r2SCAN+rVV10 gives the etch step (*Si)(*SiH)2SiH + H2O(g) + NH3(g) → (*Si)(*SiH)2Si(OH) + H2(g) + NH3(g) (H2O replacing H, with NH3 as the proton's relay) on slab of Si(110) whose top-layer atoms are each capped with one H (lateral cell size: 1.25 nm²) a change in the cell's outward dipole (at the transition state, from the surface before the step) of 0.98 e Å, a Hirshfeld charge of the reacting Si atom (at the transition state) of 0.12 e, a Hirshfeld charge of the reacting O atom (at the transition state) of -0.28 e, a Hirshfeld charge of the reacting N atom (at the transition state) of -0.07 e and a change in the cell's outward dipole (after the step, with any gaseous product gone, from the surface before the step) of -0.05 e Å.